Simulation summary

According to a mean-field microkinetic model on r2SCAN+rVV10//rev-vdW-DF2 (worse than guessing on published processes), thermal ALD of Rh on Rh(211) from Rh(acac)3, then O3 (doses: 10 Pa for 2 s then 100 Pa for 10 s, with 5 s purges, acac: acetylacetonate) (remark: this model missed its lab check; every site acts as a step edge in the model; the model has no sink for the precursor's carbon, so any that stays limits growth; crowding rests on a rough rule; saturation is unsure, as dense layers rebuild the surface; the slab's lower magnetic state isn't used; near this end, the cycles swing, perhaps falsely, and their mean is taken) has an onset temperature of the ALD window in a scan from 50 to 400 °C of 175 °C.
According to a mean-field microkinetic model on rev-vdW-DF2 (worse than guessing on published processes), copper thermal ALD on Cu(111), metal precursor [CuCl]3, co-reactant Zn(C2H5)2 (doses: 10 Pa for 2 s then 100 Pa for 10 s, with 5 s purges) (remark: this model missed its lab check; the window may not be saturated; growth may be false or begin too cold, as the functionals may put it too far downhill; the film may be impure; the window has gaps; near this end, growth may be false, as a reactant would probably just condense) has an onset temperature of the ALD window in a scan from 50 to 400 °C of 50 °C.